First-principles data

KSnBiAs2 (P3m1) by r²SCAN with spin-orbit coupling => fraction of the CBM spin texture along a single axis (r2SCAN) 50 %, spin splitting at the bottom of the conduction band with the r2SCAN meta-GGA 121 meV, r2SCAN spin splitting at the valence band maximum 70 meV, Rashba parameter at the conduction band minimum (r2SCAN) 1.81 eV Å, valley splitting energy at the top of the valence band with the r2SCAN meta-GGA 0.000 meV